Computed values

compound & symmetry & case & theory & remark & result \\
\hline
Rh(111)-supported Ir6 cluster & - & energetically best arrangement flat on the substrate & GGA-PBEsol & - & shortest Ir-Ir distance in the cluster 2.51 Å; distance to the nearest surface Rh atom 2.54 Å; cluster charge by Bader (QTAIM) partitioning -0.37 e; total Hirshfeld spin moment of the cluster 0.0 μB; adhesion energy from a single-point free-cluster reference at the supported geometry (positive if bound) 17.14 eV \\
a-InGaZnO$_4$ (cooling rate 3 K/ps) & - & H atom (neighbours In at 1.78 Å (which has 5 O), In at 2.03 Å (4 O); nearest O at 2.54 and 2.55 Å) at an O vacancy holding one H (charge -1; as H on metal; the missing O was bonded to 2 In and 1 Zn; nearest metals Zn at 1.4 Å, Ga at 1.5 Å, In at 2.4 Å, Zn at 2.9 Å and Zn at 3.5 Å) & LAK on r²SCAN geometries & such values missed their lab check, which had only other elements; a learned potential made the glass; metals trap two of the electrons, and in HSE06 such forms are almost never as stable as charge +1 & quadrupolar coupling C_Q(²H) 0.054 MHz; asymmetry parameter η of the electric field gradient tensor 0.49 \\
the Ti vacancy on Si/Ti-terminated C49 TiSi2(001) & - & ideal cut & r²SCAN & not checked against measurements; a lower path may exist; a lower form of the defect may exist; uses lower magnetic states in which it wasn't relaxed; this ideal face wouldn't be stable in equilibrium & attempt frequency ν$_0$ (Vineyard) along [100] 120 THz; magnitude of the imaginary frequency at the saddle point, along [100] 4.2 THz \\
an extra Si atom in amorphous TaN & - & relaxed from the largest voids, mean over sites & PBEsol on r²SCAN geometries & not checked against measurements; a learned potential made the glass; the glass settled further at some sites & solution energy with respect to elemental bulk Si 0.20 eV \\
diamond-cubic Ge & Fd-3m & Mo on Ge's site, net spin 2 μB at charge 0 and 1 μB at charge -1 & HSE & the spin is unsure; such values missed their lab check & lattice relaxation energy in charge state 0, starting from the relaxed structure of charge state -1 0.06 eV; HR factor, q = 0, starting at the q = -1 geometry 3.3; effective phonon energy at charge 0, 0/-1 configuration coordinate 20 meV; lattice relaxation energy in charge state -1, starting from the relaxed structure of charge state 0 0.07 eV; HR factor, q = -1, starting at the q = 0 geometry 3.2; effective phonon energy at charge -1, 0/-1 configuration coordinate 20 meV \\
gaseous [VMe4]2 & - & - & PBE0-D3(BJ) & a ground state's spin is unsure & E(triplet) − E(singlet) 0.0 kJ mol⁻¹ \\
W & - & migration of the helium interstitial, path: the lowest for long-range travel & r²SCAN & the same calculation in PBEsol missed its lab check & volume of migration, defined as +∂E$_m$/∂p 0.3 Å³; minimum ∂E$_m$/∂ε$_{biax}$ over orientations, (110) plane, tensile strain positive -41 meV/%; rate of change of the diffusion barrier with equibiaxial tensile strain in the (110) plane, highest value over orientations 15 meV/%; lower limit over orientations of the slope of hopping barrier versus tensile strain, uniaxial loading along [100] -12 meV/%; largest (most positive) strain coefficient of the migration energy among orientations, under uniaxial tension along [100] 2 meV/% \\
bare Ru(0001) & - & reaction [C6H5N]H* + Ta(NMe2)5 → [C6H5N]Ta(NMe2)4* + HNMe2 (Ta(NMe2)5 = pentakis(dimethylamido)tantalum) at a full inhibitor layer of aniline (bound by aniline → C6H6N* + ½ H2; 1.9 per nm²), less one molecule per cell,, 1.57 nm² cell & optB88-vdW//r²SCAN+rVV10 & not checked against measurements & E$_{TS}$ relative to the separated reactants -0.08 eV; surface reaction barrier starting from the adsorbed state 1.29 eV; reaction energy from the separated reactants to the adsorbed products -0.89 eV; reaction energy from the separated reactants to the separated products -0.88 eV \\
gas-phase reaction LaCl3(OMe2) → LaCl3 + Me2O & - & - & a collision-limit estimate on r²SCAN-D4//PBE0-D3(BJ) & not checked against measurements & upper bound on log10(k∞/s⁻¹) at 200 °C 5.9; upper bound on log10(k∞/s⁻¹) at 300 °C 8.0; upper bound on log10(k∞/s⁻¹) at 400 °C 9.5 \\
intermetallic ScAl & #221 & scandium-on-aluminum antisite defect & PBEsol + dilute-defect thermodynamics & not checked against measurements; it's magnetic in only some functionals & low-temperature effective formation energy at exact stoichiometry 0.77 eV \\
Mo on Zr's site in free-standing monolayer 1T-ZrS2 & - & - & HSE & a lower bound, as the guest's own compounds aren't counted; not checked against measurements & energy of formation when neutral, zirconium-rich, taking molybdenum from its bcc crystal 4.03 eV; energy of formation when neutral, sulfur-rich, taking molybdenum from its bcc crystal -1.27 eV \\
complexation equilibrium [Zn(H$_2$O)$_6$]²⁺ + C$_2$H$_4$NO$_2$⁻ ⇌ [Zn(C$_2$H$_4$NO$_2$)(H$_2$O)$_4$]⁺ + 2 H$_2$O in water & - & ligand, in any protonation state: acetohydroxamate & r²SCAN-D4/SMD//B3LYP-D4 with 12 explicit outer waters & the same calculation in ωB97M-V/SMD missed its lab check; the method's mean absolute error on like measurements is 1.9 log units & common logarithm of the equilibrium binding constant at 25 °C 7.4 \\
3C-CSi & #216 & tantalum at the carbon position & HSE & spin-orbit coupling matters here, and is left out; less sure for a partly filled d or f shell & transition level (3+/1+) above E$_v$ 0.81 eV; transition level (3+/1+) below E$_c$ 1.42 eV \\
a-InGaZnO (In:Ga:Zn = 2:3:1) & - & In atom (bonded to 5 O and 1 H; to 6 O without the defect; 1.89 Å from the defect) at an O vacancy holding one H (charge +1; as H on metal; the missing O was bonded to 2 In and 1 Ga; nearest metals Ga at 1.7 Å, In at 2.1 Å, In at 3.3 Å, In at 3.5 Å and Ga at 3.6 Å) & r²SCAN & not checked against measurements; a learned potential made the glass; without the cell's charged background, about 0.2 eV higher per unit of positive charge; with the core hole its sign may differ & In 1s BE shift (initial state only) vs. mean In BE of the defect-free film 0.20 eV; In 1s BE shift (initial state only, same atom, defective minus pristine) 0.32 eV \\
one added water molecule (whole or as two hydroxyls) in amorphous In-Ga oxide (In:Ga = 1:2) & - & at a site beside a void where it rests at charge 0 as two hydroxyls, with O bonded to Ga at 1.85 Å, Ga at 1.87 Å, and O bonded to In at 2.18 Å, In at 2.22 Å, Ga at 2.25 Å, Fermi level at the conduction band minimum, against water vapour & HISS & a learned potential made the glass; not checked against measurements, and a related check on crystals missed; without dispersion; one site in one model & formation energy of the defect in the 0 charge state -0.15 eV \\
a free-standing (011) film of 7 cation layers cut from antipolar orthorhombic (Pbca) Hf0.5Zr0.5O2 & - & indexed on a 10.0 × 5.2 × 5.1 Å cell, Hf and Zr in alternate planes, bare & r²SCAN+rVV10 & not checked against measurements; the k-mesh can miss a band edge & bulk-based electron affinity of the surface with the higher vacuum level 2.49 eV; bulk-referenced electron affinity (lower-vacuum-level side) 2.45 eV \\
2H-WS$_2$ (P63/mmc) with 12.5% of the W atoms replaced by Nb (2.3×10²¹ cm⁻³) & - & layered bulk, neutral dopants in a periodic supercell, undoped r2SCAN+rVV10 lattice parameters, without SOC & HSE06 on r²SCAN+rVV10 geometries & this method missed its lab check & optical m* (undoped host, RBA, same hole density p) 0.779 m_e; ħω_p (unscreened, undoped host in the RBA, equal hole density) 2.02 eV \\
amorphous HfO$_2$ surface with an OH density of 6.7 nm⁻² & - & reaction [C4H9O3P]H* + Hf(NMe2)4 → [C4H9O3P]Hf(NMe2)3* + HNMe2 (Hf(NMe2)4 = tetrakis(dimethylamido)hafnium) at a full inhibitor layer of butylphosphonic acid (bound by BuPO3H2 + OH* → PC4H10O3* + H2O; 3.3 per nm²), less one molecule per cell,, cell footprint 1.19 nm² & ωB97M-V//r²SCAN+rVV10 & not checked against measurements; one patch of a glass that a learned potential made & reaction energy from the separated reactants to the adsorbed products -2.20 eV; reaction energy from the separated reactants to the separated products -1.12 eV \\
gas-phase reaction AlH2(dmap) → AlH2(CH3N(CH2)CH3) + CH3CHO & - & dmap: 1-dimethylamino-2-propoxide & r²SCAN+rVV10//PBE0-D3(BJ) & not checked against measurements & molar enthalpy of reaction at 298 K 254.5 kJ mol⁻¹ \\
reaction Hf(N(CH3)2)(NH3)* → Hf(HN(CH3)2)(NH2)* on Hf/N-terminated HfN(100) & - & - & harmonic transition-state theory on RPBE//rev-vdW-DF2 & the program warned about an electronic state; further bonds break past the saddle & log10 of the forward rate constant in s⁻¹ at 200 °C 1.1; log10 of the forward rate constant in s⁻¹ at 300 °C 3.0; log10 of the forward rate constant in s⁻¹ at 400 °C 4.3; lg(k$_{rev}$/s⁻¹) at 300 °C 0.5 \\
Al substituting for Cu at the coincidence interface of Al-terminated θ-CuAl2(001) with TiN(001) & - & one antisite atom per 0.72 nm², 1:4 coincidence of surface cells, 0° rotation, TiN strained by 0.3% and 0.3% & r²SCAN & not checked against measurements; an idealized interface, with no sites tried inside the TiN & segregation energy at the most stable site, relative to a substitutional site in bulk CuAl$_2$ (negative = favorable segregation) 0.32 eV \\
gas-phase reaction Be(OiPr)2 → BeH(OiPr) + Me2CO & - & - & ωB97M(2)//PBE0-D3(BJ) & not checked against measurements & reaction enthalpy change, ΔH$_{rxn}$ (298 K) 180.7 kJ mol⁻¹ \\
initial intermediate in the scission of the Si-N bond of Si(NH$_2$)$_2$F-NHSiH$_3$, a molecular model of silicon nitride, by HF(aq) & - & 2 further explicit waters, etchant at 1 mol/L, associative path; at this point: adduct & B3LYP-D4/C-PCM & - & length of the Si–N bond to the leaving group 1.726 Å \\
sinoite (N$_2$OSi$_2$) & - & complex of a hydrogen interstitial defect and a nitrogen-site vacancy, charge +1, spin 1/2, about C1 symmetry, nucleus: Si with 1 H at 1.55 Å, 1 O at 1.59 Å and 2 N at 1.69 to 1.71 Å, 3.52 Å from the atom with the most spin, mean of 2 alike & DD-PBE0 on HSE06 geometries & this charge is never the stable one & Voronoi atomic spin population ρ 0.115 electrons \\
aqueous half-reaction [RuF(OH)4(H2O)]⁻ + H⁺ + e⁻ ⇌ [RuF(OH)3(H2O)2]⁻ & - & - & PBE0-D3(BJ)/SMD//B3LYP-D4 with 12 explicit outer waters & the method's mean absolute error on like measurements is 0.19 V; a structure keeps a stray imaginary mode & standard reduction potential vs. SHE 0.53 V \\
aqueous conversion of [Ca(NH2OH)(H2O)7]²⁺ (square antiprismatic, singlet, ligand bound by 1 O on N, protonated at amine N) to [Ca(NH2OH)(H2O)8]²⁺ (tricapped trigonal prismatic, singlet, ligand bound by 1 amine N, protonated at O on N) & - & balanced by liquid water; ligand, in any protonation state: hydroxylamine & ωB97M-V/SMD//B3LYP-D4 with no outer waters & not checked against measurements & standard-state Gibbs free energy change (25 °C) 10.6 kJ mol⁻¹ \\
isolated neutral B–Ir atom pair & - & pair energy minus the sum of the isolated-atom energies, lowest state found & scalar-relativistic PBE0 & not checked against measurements; lacks spin-orbit coupling, which matters here & pair potential V(r) at r = 0.7 Å 192.6 eV; pair potential V(r) at r = 0.8 Å 112.2 eV; pair potential V(r) at r = 0.9 Å 64.44 eV; pair potential V(r) at r = 1 Å 35.49 eV; pair potential V(r) at r = 1.1 Å 18.31 eV; pair potential V(r) at r = 1.2 Å 8.005 eV \\
gaseous GaMe2Cl & - & name: chlorodimethylgallium & CCSD(T)//ωB97X-D3(BJ) & not checked against measurements & adiabatic ionization potential 9.48 eV; adiabatic electron affinity E$_{ea}$ 0.43 eV; anion VDE 1.46 eV \\
amorphous In-Zn oxide (In:Zn = 1:2) & - & Zn atom (bonded to 4 O; 3.05 Å from the defect) at interstitial H (charge -1; as H on metal; nearest metals Zn at 1.5 Å, In at 2.2 Å, Zn at 2.5 Å, In at 2.6 Å and Zn at 2.8 Å) & LAK on r²SCAN geometries & such values missed their lab check; a learned potential made the glass; usually not the lowest form at this charge; includes a lasting rearrangement of the glass & ⁶⁷Zn quadrupolar coupling constant C_Q 11.5 MHz \\
anatase TiO2 & I41/amd & Fe on Ti's site, in its lowest form at each charge & HSE & the supercell may bias an open shell's anisotropy; not checked against measurements & minimum principal component of the elastic dipole tensor for q = 0 (positive = expansive) -3.0 eV; second-largest principal component of the elastic dipole tensor for charge state 0 (positive if the defect expands the lattice) 1.0 eV; P$_1$ in the 0 charge state (elastic dipole principal values ordered P$_1$ ≥ P$_2$ ≥ P$_3$, positive for dilatation of the crystal) 1.0 eV \\
intermetallic NiAl & #221 & free-standing 1.29 nm diameter [100] nanowire, wire stoichiometry Al$_{16}$Ni$_{16}$, 32 atoms in the 1D unit cell, temperature 300 K, axial current flow & PBEsol on rescaled r²SCAN geometries & not checked against measurements & ballistic conductance at E − E$_F$ = -0.2 eV 16.9 G₀; ballistic conductance at E − E$_F$ = -0.1 eV 16.6 G₀; ballistic conductance at E − E$_F$ = +0.1 eV 13.7 G₀; ballistic conductance at E − E$_F$ = +0.2 eV 13.3 G₀ \\
product complex of the gas-phase silylation NiCp2 + SiH4 → Ni(SiH3)Cp + CpH & - & S = 1 & r²SCAN-D4//ωB97X-D3(BJ) & not checked against measurements & enthalpy change from the free reactants at 298 K 107.8 kJ mol⁻¹ \\